Computed values

Formula & Space group & System & Functional & Remark & Result \\
\hline
ordered CuIn$_{0.5}$Al$_{0.5}$Se$_{2}$ & I$\bar{4}$, #82 & free holes & HSE06 + SOC & - & Seebeck coefficient at 600 K (doping 1e+18 per cm³) 660 μV/K; Seebeck coefficient at 600 K (doping 1e+19 per cm³) 462 μV/K; Seebeck coefficient at 600 K (doping 1e+20 per cm³) 273 μV/K; Seebeck coefficient at 600 K (doping 1e+21 per cm³) 123 μV/K \\
ZrNI & R-3m & holes & r2SCAN + SOC & The undoped crystal's own electrons and holes change the coefficient by 10 μV/K or more up to 10¹⁸ per cm³ at 600 K and up to 10¹⁹ at 900 K, and the second set's often at heavier doping and lower temperature too. Those values hang on the gap, and on giving electrons and holes the same relaxation time. r2SCAN usually makes a gap too narrow. HSE06 gives these bands a gap of 1.07 eV & Seebeck coefficient at 600 K (doping 1e+18 per cm³) 471 μV/K; Seebeck coefficient at 600 K (doping 1e+19 per cm³) 336 μV/K; Seebeck coefficient at 600 K (doping 1e+20 per cm³) 156 μV/K; Seebeck coefficient at 600 K (doping 1e+21 per cm³) 47 μV/K \\
Al$_{3}$Sr$_{3}$N$_{5}$ & P$\bar{1}$, #2 & electron transport & HSE06 + SOC & - & Seebeck coefficient at 600 K (doping 1e+18 per cm³) -443 μV/K; Seebeck coefficient at 600 K (doping 1e+19 per cm³) -250 μV/K; Seebeck coefficient at 600 K (doping 1e+20 per cm³) -93 μV/K \\
MgSeO$_{4}$ & Cmcm, #63 & electron transport & HSE06 + SOC & - & Seebeck coefficient at 600 K (doping 1e+18 per cm³) -496 μV/K; Seebeck coefficient at 600 K (doping 1e+19 per cm³) -300 μV/K; Seebeck coefficient at 600 K (doping 1e+20 per cm³) -126 μV/K \\
CaLiSb & Pnma, #62 & free holes & HSE06 + SOC & - & Seebeck coefficient at 600 K (doping 1e+18 per cm³) 443 μV/K; Seebeck coefficient at 600 K (doping 1e+19 per cm³) 254 μV/K; Seebeck coefficient at 600 K (doping 1e+20 per cm³) 116 μV/K \\
beta-GeS$_{2}$ & P2$_{1}$/c, #14 & electron transport & HSE06 hybrid DFT & - & Seebeck coefficient at 600 K (doping 1e+18 per cm³) -604 μV/K; Seebeck coefficient at 600 K (doping 1e+19 per cm³) -406 μV/K; Seebeck coefficient at 600 K (doping 1e+20 per cm³) -209 μV/K; Seebeck coefficient at 600 K (doping 1e+21 per cm³) -43 μV/K \\
Ca$_{2}$BaAs$_{2}$ & P$\bar{3}$m1, #164 & free holes & r2SCAN + SOC & - & Seebeck coefficient at 600 K (doping 1e+18 per cm³) 796 μV/K; Seebeck coefficient at 600 K (doping 1e+19 per cm³) 598 μV/K; Seebeck coefficient at 600 K (doping 1e+20 per cm³) 401 μV/K; Seebeck coefficient at 600 K (doping 1e+21 per cm³) 212 μV/K \\
C2H4N8O2Rb2 & P21/c & electrons & HSE06 + SOC & The electrons are so heavy that they may hop rather than move in bands, which the calculation assumes & Seebeck coefficient at 600 K (doping 1e+18 per cm³) -741 μV/K; Seebeck coefficient at 600 K (doping 1e+19 per cm³) -542 μV/K; Seebeck coefficient at 600 K (doping 1e+20 per cm³) -344 μV/K; Seebeck coefficient at 600 K (doping 1e+21 per cm³) -142 μV/K \\
Al2GeO4F2 & Pnma & holes & HSE06 + SOC & - & Seebeck coefficient at 600 K (doping 1e+18 per cm³) 709 μV/K; Seebeck coefficient at 600 K (doping 1e+19 per cm³) 510 μV/K; Seebeck coefficient at 600 K (doping 1e+20 per cm³) 314 μV/K; Seebeck coefficient at 600 K (doping 1e+21 per cm³) 135 μV/K \\
BiBa$_{6}$P$_{3}$ & P2$_{1}$/m, #11 & electron transport & r2SCAN + SOC & The undoped crystal's own electrons and holes change the coefficient by 10 μV/K or more up to 10¹⁸ per cm³ at 600 K and up to 10¹⁹ at 900 K, and the second set's often at heavier doping and lower temperature too. Those values, of which some even have their sign reversed, hang on the gap, and on giving electrons and holes the same relaxation time. r2SCAN usually makes a gap too narrow. HSE06 gives these bands a gap of 0.78 eV & Seebeck coefficient at 600 K (doping 1e+18 per cm³) -367 μV/K; Seebeck coefficient at 600 K (doping 1e+19 per cm³) -422 μV/K; Seebeck coefficient at 600 K (doping 1e+20 per cm³) -243 μV/K; Seebeck coefficient at 600 K (doping 1e+21 per cm³) -84 μV/K \\
CdI2-type SiS$_{2}$ & - & free holes & HSE06 + SOC & - & Seebeck coefficient at 600 K (doping 1e+18 per cm³) 746 μV/K; Seebeck coefficient at 600 K (doping 1e+19 per cm³) 547 μV/K; Seebeck coefficient at 600 K (doping 1e+20 per cm³) 350 μV/K; Seebeck coefficient at 600 K (doping 1e+21 per cm³) 158 μV/K \\
dolomite-type SrSn(BO3)2 & R-3 & electrons & HSE06 + SOC & - & Seebeck coefficient at 600 K (doping 1e+18 per cm³) -534 μV/K; Seebeck coefficient at 600 K (doping 1e+19 per cm³) -338 μV/K; Seebeck coefficient at 600 K (doping 1e+20 per cm³) -158 μV/K; Seebeck coefficient at 600 K (doping 1e+21 per cm³) -53 μV/K \\
Cu$_{2}$La$_{2}$O$_{2}$SeS & P4mm, #99 & free holes & r2SCAN + SOC & - & Seebeck coefficient at 600 K (doping 1e+18 per cm³) 678 μV/K; Seebeck coefficient at 600 K (doping 1e+19 per cm³) 480 μV/K; Seebeck coefficient at 600 K (doping 1e+20 per cm³) 287 μV/K; Seebeck coefficient at 600 K (doping 1e+21 per cm³) 113 μV/K \\
WZr$_{3}$N$_{6}$ & Cmc2$_{1}$, #36 & free holes & r2SCAN + SOC & - & Seebeck coefficient at 600 K (doping 1e+18 per cm³) 734 μV/K; Seebeck coefficient at 600 K (doping 1e+19 per cm³) 536 μV/K; Seebeck coefficient at 600 K (doping 1e+20 per cm³) 338 μV/K; Seebeck coefficient at 600 K (doping 1e+21 per cm³) 151 μV/K \\
Ti$_{2}$HfN$_{4}$ & Cmcm, #63 & electron transport & HSE06 + SOC & - & Seebeck coefficient at 600 K (doping 1e+18 per cm³) -12 μV/K; Seebeck coefficient at 600 K (doping 1e+19 per cm³) -16 μV/K; Seebeck coefficient at 600 K (doping 1e+20 per cm³) -45 μV/K; Seebeck coefficient at 600 K (doping 1e+21 per cm³) -34 μV/K \\
monoclinic ZnSiO$_{3}$ pyroxene & - & free holes & r2SCAN + SOC & - & Seebeck coefficient at 600 K (doping 1e+18 per cm³) 814 μV/K; Seebeck coefficient at 600 K (doping 1e+19 per cm³) 615 μV/K; Seebeck coefficient at 600 K (doping 1e+20 per cm³) 418 μV/K; Seebeck coefficient at 600 K (doping 1e+21 per cm³) 227 μV/K \\
Cd4Te3S & Pmm2 & electrons & HSE06 + SOC & - & Seebeck coefficient at 600 K (doping 1e+18 per cm³) -310 μV/K; Seebeck coefficient at 600 K (doping 1e+19 per cm³) -137 μV/K; Seebeck coefficient at 600 K (doping 1e+20 per cm³) -43 μV/K \\
ordered AuSe$_{0.5}$S$_{0.5}$ & Cm, #8 & electron transport & r2SCAN + SOC & The undoped crystal's own electrons and holes change the coefficient by 10 μV/K or more up to 10¹⁸ per cm³ at 300 K, up to 10¹⁹ at 600 K and up to 10²⁰ at 900 K, and the second set's often at heavier doping and lower temperature too. Those values hang on the gap, and on giving electrons and holes the same relaxation time. r2SCAN usually makes a gap too narrow. HSE06 gives these bands a gap of 0.55 eV & Seebeck coefficient at 600 K (doping 1e+18 per cm³) -138 μV/K; Seebeck coefficient at 600 K (doping 1e+19 per cm³) -233 μV/K; Seebeck coefficient at 600 K (doping 1e+20 per cm³) -161 μV/K; Seebeck coefficient at 600 K (doping 1e+21 per cm³) -47 μV/K \\
elpasolite ErNaCs$_{2}$F$_{6}$ & - & free holes & r2SCAN + SOC & The holes are so heavy that they may hop rather than move in bands, which the calculation assumes & Seebeck coefficient at 600 K (doping 1e+18 per cm³) 920 μV/K; Seebeck coefficient at 600 K (doping 1e+19 per cm³) 722 μV/K; Seebeck coefficient at 600 K (doping 1e+20 per cm³) 523 μV/K; Seebeck coefficient at 600 K (doping 1e+21 per cm³) 325 μV/K \\
Ag2HgSiSe4 & I-42m & electrons & r2SCAN + SOC & The undoped crystal's own electrons and holes change the coefficient by 10 μV/K or more up to 10¹⁸ per cm³ at 600 K and up to 10¹⁹ at 900 K, and the second set's often at heavier doping and lower temperature too. Those values hang on the gap, and on giving electrons and holes the same relaxation time. r2SCAN usually makes a gap too narrow. HSE06 gives these bands a gap of 0.94 eV & Seebeck coefficient at 600 K (doping 1e+18 per cm³) -224 μV/K; Seebeck coefficient at 600 K (doping 1e+19 per cm³) -125 μV/K; Seebeck coefficient at 600 K (doping 1e+20 per cm³) -63 μV/K \\
ordered Sb$_{2}$Te$_{1.5}$Se$_{1.5}$ & Cm, #8 & free holes & HSE06 + SOC & - & Seebeck coefficient at 600 K (doping 1e+18 per cm³) 60 μV/K; Seebeck coefficient at 600 K (doping 1e+19 per cm³) 192 μV/K; Seebeck coefficient at 600 K (doping 1e+20 per cm³) 167 μV/K; Seebeck coefficient at 600 K (doping 1e+21 per cm³) 50 μV/K \\
BaSeO4 & Pnma & holes & HSE06 + SOC & The holes are so heavy that they may hop rather than move in bands, which the calculation assumes & Seebeck coefficient at 600 K (doping 1e+18 per cm³) 824 μV/K; Seebeck coefficient at 600 K (doping 1e+19 per cm³) 625 μV/K; Seebeck coefficient at 600 K (doping 1e+20 per cm³) 427 μV/K; Seebeck coefficient at 600 K (doping 1e+21 per cm³) 232 μV/K \\
CaZr(BO3)2 & R-3 & electrons & r2SCAN + SOC & - & Seebeck coefficient at 600 K (doping 1e+18 per cm³) -763 μV/K; Seebeck coefficient at 600 K (doping 1e+19 per cm³) -565 μV/K; Seebeck coefficient at 600 K (doping 1e+20 per cm³) -367 μV/K; Seebeck coefficient at 600 K (doping 1e+21 per cm³) -175 μV/K \\
HgAgSBr & Pmma, #51 & electron transport & r2SCAN + SOC & - & Seebeck coefficient at 600 K (doping 1e+18 per cm³) -443 μV/K; Seebeck coefficient at 600 K (doping 1e+19 per cm³) -249 μV/K; Seebeck coefficient at 600 K (doping 1e+20 per cm³) -90 μV/K \\